Q: What does DFT-HSE06 give for the (110) surface of HfZrCSi (space group P4/mmm) (5.0 Å film) (remark: doubtful: it includes the strain energy of another functional's geometry)?
A: The γ_surf is 1.03 J/m².

Task: estimate the rVV10 result for Sb12Se2Te21 (space group R3) (pair arrangement: intermediate) (remark: doubtful: the cell's symmetry or starting geometry may have kept it from a lower structure).
Answer: pair association energy (negative favors association) -0.132 eV

Q: What does DFT-r2SCAN give for ZrNi5B2 (space group Immm)?
A: The heat of formation is -0.46 eV atom⁻¹.

Task: estimate the BEEF-vdW result for Mg14AlSn (space group P312).
Answer: N(E) within ~0.4 eV of EF 0.446 states/eV per atom

Task: estimate the DFT-PBEsol result for Pd2NiAu (space group P4/mmm).
Answer: elastic constant C12 140.4 GPa, elastic constant C13 180.1 GPa, elastic constant C33 225.4 GPa, elastic constant C44 91.56 GPa, maximum site-projected spin moment 0.860 μ_B and Poisson's ratio (Voigt–Reuss–Hill average) 0.365

Q: What does optPBE-vdW give for Na substituting for Ag (site 1 of 2) in Rb2Ag2GeS4 (space group C2/c) (1 in 8) (remark: doubtful: it includes the strain energy of another functional's geometry)?
A: The ΔE_sub is -1.46 eV.

Q: What does DFT-HSE06 give for the (110) face of Nb5Mo4 (space group I4/mmm) (film thickness 20.4 Å) (remark: doubtful: it includes the strain energy of another functional's geometry)?
A: The γ_surf is 2.70 J/m².

Task: estimate the PBEsol+DMFT result for Rh6CoPt2 (space group C2/m).
Answer: theoretical band-gap energy 0.00 eV